{"formula": "zinc-blende SiGe", "sg": "F-43m", "case": "P on Ge's site next to a vacancy of Si, an ordered alloy, in its lowest form at each charge", "xc": "HSE06 hybrid DFT", "remark": "not checked against measurements", "(+1/0) defect level above the top of the valence band [eV]": 0.13, "shift per unit pressure of the (+1/0) defect level measured from the valence band edge, E_T − E_V [meV/GPa]": -26, "pressure coefficient of the energy separation from the (+1/0) level up to the CBM [meV/GPa]": 9}
{"formula": "monoclinic zirconium dioxide", "case": "mercury substitutional on zirconium (Hg_Zr), net magnetization 1 μB (q = -3), 0 μB (q = -4)", "xc": "r2SCAN meta-GGA", "remark": "one charge is never the lowest (negative U); it has rearranged away from the named sites; this method missed its lab check", "(−3/−4) defect level above the top of the valence band [eV]": 2.91, "(−3/−4) defect level below the bottom of the conduction band [eV]": 1.25}
{"formula": "gallium nitride", "case": "cadmium substitutional on gallium (Cd_Ga)", "xc": "DD-RSH-CAM", "remark": "this method missed its lab check", "(+1/0) defect level above the top of the valence band [eV]": 0.38, "donor ionization energy (+1/0) [eV]": 3.26, "acceptor ionization energy (0/−1) [eV]": 0.90, "(0/−1) defect level below the bottom of the conduction band [eV]": 2.73, "experimental value": "GaN (P63mc): defect level above the valence band 550 meV (for Cd, acceptor on Ga site, low concentration); GaN (wurtzite, P63mc): defect level above the valence band 0.55 eV (for Cd, acceptor, Ga site)"}
{"formula": "gallium arsenide", "case": "ruthenium substitutional on gallium (Ru_Ga), net magnetization 1 μB (q = 0), 2 μB (q = -1)", "xc": "HSE06 hybrid DFT", "remark": "the spin is unsure", "acceptor ionization energy (0/−1) [eV]": 1.06, "(0/−1) defect level below the bottom of the conduction band [eV]": 0.29}
{"formula": "alpha-Al2O3", "sg": "R-3c", "case": "Cd on Al's site, in its lowest form at each charge", "xc": "HSE06 hybrid DFT", "remark": "not checked against measurements", "(+1/0) defect level above the top of the valence band [eV]": 0.96, "shift per unit pressure of the (+1/0) defect level measured from the valence band edge, E_T − E_V [meV/GPa]": 3, "pressure coefficient of the energy separation from the (+1/0) level up to the CBM [meV/GPa]": 49}
{"formula": "B20 ruthenium monosilicide", "case": "antimony substitutional on silicon (Sb_Si)", "xc": "DD-RSH-CAM", "remark": "an unsure finite-size correction; a level near a band edge may be too shallow; spin-orbit coupling matters here, and is left out; a less sure level; this method missed its lab check", "(+1/0) defect level above the top of the valence band [eV]": 0.24, "donor ionization energy (+1/0) [eV]": 0.22}
{"formula": "O at an interstitial site in amorphous In-Ga oxide (In:Ga = 2:1 at. ratio)", "case": "site forming a peroxide in charge state 0, one O bonded to Ga (1.90 Å) and In (2.28 Å), the other to Ga (1.89 Å) and In (2.48 Å)", "xc": "HSE06 hybrid DFT", "remark": "a learned potential made the glass; not checked against measurements, and a related check on crystals missed; one site in one model", "(0/−2) defect level above the top of the valence band [eV]": 1.73}
{"formula": "hafnon (hafnium silicate)", "case": "silicon vacancy (V_Si), global-minimum configuration found for each charge state", "xc": "DD-r2SCAN", "remark": "a doubtful state; not checked against measurements", "(−1/−4) defect level above the top of the valence band [eV]": 3.83, "shift per unit pressure of the (-1/-4) defect level measured from the valence band edge, E_T − E_V [meV/GPa]": 6, "pressure coefficient of the energy separation from the (-1/-4) level up to the CBM [meV/GPa]": 19}